DFT results

1. a free-standing (110) film of 3 cation layers cut from non-polar orthorhombic (Pbcn) HfO2, indexed on a 4.9 × 5.7 × 5.2 Å cell, bare: PBEsol on r²SCAN+rVV10 geometries (remark: not checked against measurements) surface energy σ (mean of both faces) 1.45 J m-2, E_rel (reference: bulk monoclinic P21/c) 725.4 meV per cation, E(parent bulk) − E(monoclinic P21/c bulk) 133.1 meV per cation, absolute electrostatic potential energy difference between the vacuum regions on either side of the slab 0.00 eV
2. a free-standing (001) film of 3 cation layers cut from tetragonal (P42/nmc) ZrO2, indexed on a 3.6 × 3.6 × 5.2 Å cell, bare: HSE06 on r²SCAN+rVV10 geometries (remark: not checked against measurements) surface energy σ (mean of both faces) 1.23 J m-2, E_rel (reference: bulk monoclinic P21/c) 756.3 meV per cation, E(parent bulk) − E(monoclinic P21/c bulk) 95.3 meV per cation, absolute electrostatic potential energy difference between the vacuum regions on either side of the slab 0.01 eV
3. freestanding Hf0.5Zr0.5O2 membrane with (011) faces and 12 cation layers, derived from the polar oIII polymorph (Pca2_1), polar axis c, Hf and Zr in alternate planes, with 3 H2O taken up on each face and 1 × (H⁺ taken off on the positive face and H⁺ added on the negative face) per 37 Å² cell: r²SCAN on r²SCAN+rVV10 geometries (remark: not checked against measurements) surface energy σ (mean of both faces, relative to the crystal and free H2O at 0 K) -0.15 J m-2, energy with respect to the bulk monoclinic (P21/c) phase and isolated H2O at 0 K 24.6 meV per cation, E(parent bulk) − E(monoclinic P21/c bulk) 54.6 meV per cation